DFT results

HgS3SeZn3 (R3m, rhombohedral) was studied in PBEsol+D3(BJ), where its enthalpy of formation equals -0.62 eV atom⁻¹. InAl2P2Sb (Cm) was studied in LDA (remark: doubtful: it includes the strain energy of another functional's geometry), where its enthalpy of formation equals -0.33 eV atom⁻¹. Within r²SCAN, AgGaTe3Zn (Cm, monoclinic) is found to have an enthalpy of formation of -0.40 eV atom⁻¹. FeSiSn (I4/mmm, tetragonal) was studied in PBEsol, where its enthalpy of formation equals -0.17 eV atom⁻¹. Si5Sn (C2/m, monoclinic) was studied in revTPSS (remark: doubtful: it includes the strain energy of another functional's geometry), where its enthalpy of formation equals 0.08 eV atom⁻¹. Within rVV10, HfSSe3Sn (Cm, monoclinic) is found to have an enthalpy of formation of -0.85 eV atom⁻¹. Within rev-vdW-DF2, Hf2WPd (P4/mmm) is found to have an enthalpy of formation of -0.44 eV atom⁻¹. Al3As2Sb (I-4m2) was studied in rSCAN (remark: doubtful: it includes the strain energy of another functional's geometry), where its enthalpy of formation equals -0.50 eV atom⁻¹. Within HSE06, NbZn2 (I4/mmm, tetragonal) is found to have an enthalpy of formation of -0.13 eV atom⁻¹. Within r²SCAN, Cu3Ge2SiY3 (P-62m, hexagonal) is found to have an enthalpy of formation of -0.70 eV atom⁻¹. H2K2S (I4/mmm, tetragonal) was studied in LDA, where its enthalpy of formation equals -0.76 eV atom⁻¹. Within PBEsol, C5NY4Zr2 (Cm, monoclinic) is found to have an enthalpy of formation of -0.57 eV atom⁻¹. Within PBEsol, Ti6SnSb2 (P-62m) is found to have an enthalpy of formation of -0.43 eV atom⁻¹. Within HSE06, B4V3Zr (Pmm2, orthorhombic) (remark: doubtful: it includes the strain energy of another functional's geometry) is found to have an enthalpy of formation of -0.85 eV atom⁻¹. CInTi2Y (P4/mmm, tetragonal) was studied in WC, where its enthalpy of formation equals -0.51 eV atom⁻¹. Within HSE06, ordered ZrTe0.5S0.5 (Pmc21, orthorhombic) is found to have an enthalpy of formation of -1.27 eV atom⁻¹.